Calculated properties

Within r2SCAN on HSE06 geometries, Cr on Zr's site in monoclinic ZrO2 in P21/c (charge +1, spin 1/2, about C1 symmetry) is found to have a net spin on all the Cr atoms of 1.13 electrons, a net spin on all the O atoms of -0.15 electrons and a net spin on all the Zr atoms of 0.02 electrons.